Q: What does r2SCAN+rVV10 give for MnNi$_{4}$ (space group I4/m)?
A: The elongation of the equilibrium shape is 1.01, the flatness of the equilibrium shape is 1, the mean surface energy of the equilibrium shape is 2.50 J/m², the formation energy of a 5 nm particle is 0.107 eV per atom and the sphericity of the equilibrium shape is 0.95.

Task: estimate the r²SCAN result for Ca$_{2}$SnGeSi$_{2}$O$_{10}$ (space group P-1).
Answer: volume 12 Å³/atom

Task: estimate the r²SCAN result for the V$_{\mathrm{Os}}^{×}$ defect in Zr$_{54}$Os$_{17}$ (space group Immm).
Answer: change of the net moment by a vacancy 0.00 μB

Q: What does HSE give for SmAlGe$_{2}$O$_{7}$ (space group P2$_{1}$/c)?
A: The density is 5.48 g/cm³ and the energy above competing phases is -5 meV/atom.

Task: estimate the r2SCAN+rVV10 result for Mg$_{2}$CdSe$_{3}$ (space group Cmc2$_{1}$).
Answer: volume 27 Å³/atom

Task: estimate the r²SCAN result for W$_{31}$Ru (space group Fm-3m).
Answer: magnetic moment 0.0 μB/atom

Q: What does the study of a defect (r2SCAN+rVV10, against HSE06's band edges) give for the Ta$_{\mathrm{Sn}}$ defect in Sn$_{3}$O$_{4}$ (space group P2$_{1}$/c)?
A: The defect's formation energy in mid-gap, under the growth that favours it is 0.03 eV.

Task: estimate the HSE result for K$_{2}$(ClO$_{4}$)Cl (space group P4/nmm).
Answer: calculated band gap 5.8 eV

Task: estimate the r²SCAN result for Co$_{4}$ZnSi$_{3}$ (space group R3).
Answer: density 7.29 g/cm³, energy above competing phases 31 meV/atom, cohesive energy 4.64 eV/atom and states at Fermi level 0.21 per eV per atom

In the lab, Li2HgGeSe4 (orthorhombic, Pmn21) shows a density of 5.119 g/cm³ (calculated from X-ray cell).
Q: What does r2SCAN+rVV10 give for Li$_{2}$HgGeSe$_{4}$ (space group I-42m)?
A: The density is 5.18 g/cm³, the energy above competing phases is -2 meV/atom and the cohesive energy is 3.10 eV/atom.

Q: What does the study of adsorption in HSE06+D4 (starting from r2SCAN+rVV10's structures) give for a (010)-oriented Li$_{2}$TlBr$_{5}$ surface (space group Cm)?
A: The adsorption energy of CO by HSE06+D4 is -0.40 eV.

Q: What does r²SCAN give for a (100)-oriented antiperovskite Sr$_{3}$PbO surface?
A: The adsorption energy of whole NH3 in r2SCAN is -0.61 eV.

Task: estimate the HSE06+D3 result for Cd$_{2}$P$_{2}$Se$_{6}$ (space group R-3).
Answer: magnetic moment 0.0 μB/atom

Q: What does r²SCAN give for Mg$_{2}$CdZn$_{2}$S$_{5}$ (space group Cm)?
A: The density is 3.43 g/cm³, the energy above competing phases is 23 meV/atom and the cohesive energy is 3.42 eV/atom.

Task: estimate the GGA-PBEsol result for TbZrSb (space group I4/mmm).
Answer: bulk modulus 89 GPa

Task: estimate the r²SCAN result for Ba$_{7}$Sr$_{8}$Pb(O$_{2}$)$_{16}$ (space group P1).
Answer: volume 16 Å³/atom